vdW-DF3-opt2 predicts that Y₂PBr₂ [P3̄m1, No. 164] has a crystallographic density D_x of 4.59 g/cm3, an energy relative to the most stable decomposition products of -74 meV per atom and a total density of states (TDOS) at E_F of 0.26 per eV per atom.
r²SCAN gives NiSrSi₃ [I4mm, No. 107] a crystallographic density D_x of 4.50 g/cm3, an E_coh per atom of 4.54 eV per atom and a total density of states (TDOS) at E_F of 0.31 per eV per atom.
r²SCAN gives Ir₂CaB₂ [Fddd, No. 70] a crystallographic density D_x of 10.12 g/cm3, an energy relative to the most stable decomposition products of -99 meV per atom, an E_coh per atom of 6.50 eV per atom and a total density of states (TDOS) at E_F of 0.14 per eV per atom.
r²SCAN gives Ga₃PdAc [Cmcm, No. 63] a crystallographic density D_x of 8.66 g/cm3, an energy relative to the most stable decomposition products of -41 meV per atom, an E_coh per atom of 4.00 eV per atom and a total density of states (TDOS) at E_F of 0.39 per eV per atom.
r²SCAN predicts that Pt₃PrP [P4/nmm, No. 129] has a crystallographic density D_x of 13.79 g/cm3, an energy relative to the most stable decomposition products of -4 meV per atom and a total density of states (TDOS) at E_F of 0.42 per eV per atom.
r²SCAN predicts that NdNi2Sb2 [Pnma] has a crystallographic density D_x of 8.48 g/cm3, an energy relative to the most stable decomposition products of -2 meV per atom and a total density of states (TDOS) at E_F of 0.36 per eV per atom.
PBEsol predicts that LuNaO₂ [P3̄m1, No. 164] has a crystallographic density D_x of 7.10 g/cm3.
r2SCAN+rVV10 gives Sr₂P₂Se₆ [P2₁/c, No. 14] a crystallographic density D_x of 4.43 g/cm3 and an E_coh per atom of 3.86 eV per atom.
r²SCAN predicts that LaIrInSn2 [P4/nmm] has a crystallographic density D_x of 9.03 g/cm3, an energy relative to the most stable decomposition products of 51 meV per atom, an E_coh per atom of 4.61 eV per atom and a total density of states (TDOS) at E_F of 0.35 per eV per atom.
r²SCAN gives Ga₃Ni₂Ac [Cmcm, No. 63] a crystallographic density D_x of 8.84 g/cm3, an energy relative to the most stable decomposition products of -9 meV per atom, an E_coh per atom of 4.11 eV per atom and a total density of states (TDOS) at E_F of 0.44 per eV per atom.
r2SCAN+rVV10 gives hexagonal CdO₂H₂ a crystallographic density D_x of 5.01 g/cm3, an energy relative to the most stable decomposition products of -21 meV per atom and an E_coh per atom of 3.53 eV per atom. In experiments on it, the density is 4.79 g/cm³ (given as specific gravity).
r²SCAN gives CdIr₂Y₂ [Immm, No. 71] a crystallographic density D_x of 10.49 g/cm3, an energy relative to the most stable decomposition products of -34 meV per atom, an E_coh per atom of 5.47 eV per atom and a total density of states (TDOS) at E_F of 0.60 per eV per atom.
r²SCAN predicts that PtPb3 [P63/mcm] has a crystallographic density D_x of 12.47 g/cm3, an energy relative to the most stable decomposition products of 53 meV per atom, an E_coh per atom of 3.67 eV per atom and a total density of states (TDOS) at E_F of 0.51 per eV per atom.
BEEF-vdW predicts that LuGd₂O₄I [Imm2, No. 44] has a crystallographic density D_x of 6.97 g/cm3.
r2SCAN+D4 gives CdBr₂ [R3̄m, No. 166] a crystallographic density D_x of 5.14 g/cm3 and an energy relative to the most stable decomposition products of -110 meV per atom. As measured, CdBr2 (hexagonal) has a density of 5.19 g/cm³ (298 K).
PBE gives AuCa [Cmcm, No. 63] a crystallographic density D_x of 7.62 g/cm3, an energy relative to the most stable decomposition products of -38 meV per atom, an E_coh per atom of 3.29 eV per atom and a total density of states (TDOS) at E_F of 0.66 per eV per atom.
r²SCAN gives NiBaLi₄ [P4/nbm, No. 125] a crystallographic density D_x of 2.55 g/cm3, an energy relative to the most stable decomposition products of 149 meV per atom, an E_coh per atom of 2.02 eV per atom and a total density of states (TDOS) at E_F of 0.48 per eV per atom.
r²SCAN predicts that PtSi₅₃ [F4̄3m, No. 216] has a crystallographic density D_x of 2.57 g/cm3, an energy relative to the most stable decomposition products of 28 meV per atom, an E_coh per atom of 4.68 eV per atom and a total density of states (TDOS) at E_F of 0.06 per eV per atom.
r²SCAN predicts that Pd₃Te₂ [R32, No. 155] has a crystallographic density D_x of 8.86 g/cm3, an E_coh per atom of 3.77 eV per atom and a total density of states (TDOS) at E_F of 0.333 per eV per atom. In experiments on Pd3Te2 (Rh3Te2 type, Cmcm), the density is 9.87 g/cm³ (X-ray density, X-ray diffraction).
r²SCAN gives Co₂HfGe₂ [I4/mmm, No. 139] a crystallographic density D_x of 10.36 g/cm3, an energy relative to the most stable decomposition products of 109 meV per atom, an E_coh per atom of 5.04 eV per atom and a total density of states (TDOS) at E_F of 0.47 per eV per atom.
r²SCAN predicts that Ca₂PI [R3̄m, No. 166] has a crystallographic density D_x of 3.32 g/cm3, an energy relative to the most stable decomposition products of -61 meV per atom and an E_coh per atom of 3.84 eV per atom.
r²SCAN gives Pd₉B [Cm, No. 8] a crystallographic density D_x of 11.21 g/cm3, an energy relative to the most stable decomposition products of 28 meV per atom, an E_coh per atom of 4.42 eV per atom and a total density of states (TDOS) at E_F of 1.13 per eV per atom.
r²SCAN gives delta-UO₃ a crystallographic density D_x of 6.69 g/cm3, an energy relative to the most stable decomposition products of 15 meV per atom and an E_coh per atom of 6.72 eV per atom. Experiment gives it a density of 6.67 g/cm³ (δ, X-ray).
r²SCAN gives Pd₂YLu [Fm3̄m, No. 225] a crystallographic density D_x of 9.57 g/cm3, an energy relative to the most stable decomposition products of 24 meV per atom, an E_coh per atom of 5.07 eV per atom and a total density of states (TDOS) at E_F of 0.54 per eV per atom.
r²SCAN gives NaVO₃·H₂O [P2₁, No. 4] a crystallographic density D_x of 2.42 g/cm3 and an E_coh per atom of 4.67 eV per atom.
r2SCAN+rVV10 predicts that calcite CaCO3 [R-3c] has a crystallographic density D_x of 2.75 g/cm3, an energy relative to the most stable decomposition products of 10 meV per atom and an E_coh per atom of 6.17 eV per atom. Experimentally, CaCO3 (R-3c) has a density of 2.71 g/cm³ (calcite, 298 K) and a cohesive energy of 2849.3 kJ/mol (298.15 K, enthalpy of atomisation at 298 K).
r²SCAN gives AlNaF₄ [C2, No. 5] a crystallographic density D_x of 2.62 g/cm3, an energy relative to the most stable decomposition products of 33 meV per atom and an E_coh per atom of 4.94 eV per atom.
r²SCAN gives KH₃F₄ [R3, No. 146] a crystallographic density D_x of 1.82 g/cm3, an energy relative to the most stable decomposition products of 33 meV per atom and an E_coh per atom of 3.47 eV per atom.
r²SCAN predicts that ZnPt₂Rh [P2/m, No. 10] has a crystallographic density D_x of 16.11 g/cm3, an E_coh per atom of 4.86 eV per atom and a total density of states (TDOS) at E_F of 0.911 per eV per atom.
r²SCAN predicts that Sc₂TeO₆ [P321, No. 150] has a crystallographic density D_x of 4.88 g/cm3, an energy relative to the most stable decomposition products of -77 meV per atom and an E_coh per atom of 5.74 eV per atom.
r²SCAN predicts that NiTbC₂ [Amm2, No. 38] has a crystallographic density D_x of 8.24 g/cm3, an energy relative to the most stable decomposition products of -89 meV per atom and a total density of states (TDOS) at E_F of 0.28 per eV per atom.
PBE predicts that AgSrAs [P6₃/mmc, No. 194] has a crystallographic density D_x of 5.87 g/cm3, an energy relative to the most stable decomposition products of -75 meV per atom, an E_coh per atom of 3.17 eV per atom and a total density of states (TDOS) at E_F of 0.01 per eV per atom.